Co substituting for Ni at the Σ3 (112)[1-10] symmetric tilt grain boundary in NiAl with the CsCl structure, one solute per 0.80 nm² of boundary area | r²SCAN (remark: not checked against measurements) | energy change on moving the solute from a substitutional site in bulk NiAl to the most stable segregation site -0.04 eV